First-principles data

monoclinic HfO₂ (space group #14), N-Nb pair (N_O–Nb_Hf), charge -1, spin 1/2, on the O site with 4 Hf at a mean 2.20 Å, about C1 symmetry, nucleus: Nb with 6 O at 2.05 to 2.26 Å and 1 N at 2.12 Å, part of the defect and with the most spin | r2SCAN on HSE06 geometries | atomic spin population (Voronoi partitioning) 0.728 electrons
4H-SiC (space group #186), Ga-S pair (Ga_Si–S_C), 4H polytype, charge 0, spin 1/2, on the hexagonal site of C and the hexagonal site of Si, about C1 symmetry, nucleus: C with 4 Si at 1.87 to 1.90 Å, 4.52 Å from the atom with the most spin | HSE06 (remark: may not be the lowest state of this charge; the cell is far too small for this state; sensitive to the k-mesh) | atomic spin population (Voronoi partitioning) 0.011 electrons | integrated s spin density inside the atomic PAW sphere 0.005 electrons | local p-channel spin population (PAW-sphere projection) 0.002 electrons
alpha-Al2O3 (space group R-3c), C on O's site next to La on Al's site, charge +1, spin 1/2, about C1 symmetry, nucleus: La with 9 O at 2.16 to 2.99 Å and 1 C at 2.38 Å, part of the defect, 2.38 Å from the atom with the most spin | PBEsol on HSE06 geometries (remark: this charge is never the stable one) | atomic spin population (Voronoi partitioning) 0.022 electrons
hexagonal La2O3 (space group P-3m1), Cr on La's site, charge 0, spin 3/2, about Cs symmetry, nucleus: La with 7 O at 2.37 to 2.77 Å, 3.89 Å from the atom with the most spin, mean of 2 alike | DD-PBE0 on HSE06 geometries | atomic spin population (Voronoi partitioning) 0.004 electrons